DFT results

NiIn2Te4 in I-4, Pt substituting for Ni, 1 in 5 by HSE06 hybrid DFT (remark: doubtful: the cells may be in different spin or electronic states, so their differences needn't come from the stated change) => energy of substitution -0.80 eV
triclinic Pt5S4Se3Te3 in P1, Cl(S) (site 4 of 4), 1 in 8 by r2SCAN+D3(BJ) => energy of substitution 0.05 eV
cubic Y2Sc6O in Fm-3m, F(O), 1 in 4 by r2SCAN meta-GGA (remark: doubtful) => energy of substitution 0.94 eV
FeZn2Al6 in P31m, Li substituting for Zn, 1 in 12 by r2SCAN meta-GGA => energy of substitution 0.32 eV